| Formula | Space group | Theory | Remark | Highest phonon wavenumber at q = 0 (without LO–TO splitting) [cm⁻¹] |
|---|---|---|---|---|
| BiCl2F | P21/m | r2SCAN+rVV10 | without LO-TO splitting | 318 |